Relaxed structures from a DFT study of the reaction N(CH3)2* → CH3NCH2* + H* on Si-terminated Mo3Si(110) precovered with 11.8 O per nm²

They can include metastable forms and reference structures, such as a clean host or a free molecule. Learned potentials proposed many of the starting structures, and made any amorphous part.

A slab (Mo48O16Si24), relaxed in rev-vdW-DF2 with the first 32 atoms held:
88
Lattice="11.9807 0 0 -3.9936 11.2955 0 0 0 25" pbc="T T F"
Si 5.99 0 6
Si 9.984 1.412 6
Si 1.997 2.824 6
Si 5.99 4.236 6
Si -1.997 5.648 6
Si 1.997 7.06 6
Si 5.99 8.472 6
Si -1.997 9.884 6
Mo 0.499 0.706 6.865
Mo 3.494 0.706 6.865
Mo -0.499 3.53 6.865
Mo 8.486 3.53 6.865
Mo 4.493 6.354 6.865
Mo 7.488 6.354 6.865
Mo 0.499 9.178 6.865
Mo 3.494 9.178 6.865
Mo 7.987 0.706 7.729
Mo 5.99 2.118 7.729
Mo 3.994 3.53 7.729
Mo 1.997 4.942 7.729
Mo 0 6.354 7.729
Mo -1.997 7.766 7.729
Mo 7.987 9.178 7.729
Mo 5.99 10.589 7.729
Mo 1.498 2.118 8.594
Mo 10.483 2.118 8.594
Mo 6.489 4.942 8.594
Mo 9.485 4.942 8.594
Mo 2.496 7.766 8.594
Mo 5.491 7.766 8.594
Mo -1.498 10.589 8.594
Mo 1.498 10.589 8.594
Si 0.032 4.226 9.431
Si 0.029 0.015 9.492
Si 3.957 1.433 9.474
Si 7.949 2.824 9.458
Si 4 5.661 9.46
Si 7.982 7.064 9.477
Si 0.013 8.438 9.466
Si 3.995 9.88 9.492
Mo 9.418 0.668 10.347
Mo 6.473 0.79 10.341
Mo 5.436 3.518 10.297
Mo 2.521 3.573 10.321
Mo 1.462 6.307 10.303
Mo -1.476 6.387 10.331
Mo 6.516 9.24 10.346
Mo -2.519 9.124 10.37
Mo 10.008 3.499 11.008
Mo -0.006 10.549 11.028
Mo -0.005 2.084 11.23
Mo 8.056 4.91 11.192
Mo 6.037 6.298 11.181
Mo 4.013 7.697 11.192
Mo 2.047 9.257 11.189
Mo 2.029 0.614 11.353
Mo 0.439 4.934 12.049
Mo 4.517 2.117 12.131
Mo 8.524 7.605 12.121
Mo 7.477 10.673 12.145
Mo 7.374 2.076 12.169
Mo 3.562 4.973 12.154
Mo -0.555 7.566 12.211
Mo 4.465 10.634 12.164
Si 1.897 2.951 12.73
Si 6.077 4.196 12.742
Si 1.868 7.21 12.701
Si 5.931 8.554 12.71
O 8.694 5.699 13.108
O -2.645 10.911 13.143
O 11.326 1.262 13.153
O 2.786 1.682 13.249
Si 9.916 2.136 13.191
O 3.421 6.836 13.194
O 6.688 7.194 13.209
Si -1.291 9.945 13.242
O 2.612 10.008 13.192
Si 10.038 4.76 13.265
Si 1.238 10.95 13.254
O 8.642 1.093 13.509
O 5.776 1.202 13.55
O 4.664 3.842 13.567
O 1.959 4.376 13.572
O -0.714 5.82 13.605
O -1.916 8.433 13.582
O 6.015 9.939 13.615
O -0.02 10.417 14.247
O 9.935 3.429 14.276
